{"formula": "Al2Si2O5(OH)4", "sg": "No. 9", "xc": "r²SCAN + SOC", "valence-band spin-splitting energy [meV]": 0.00, "conduction-band spin splitting [meV]": 0.00}